GaSi$_{23}$ [Pm-3n] by DFT-HSE06 -> calculated energy band gap 0.00 eV
Li$_3$Co$_3$P$_4$O$_{16}$ [P1] by DFT-HSE06 -> calculated energy band gap 2.37 eV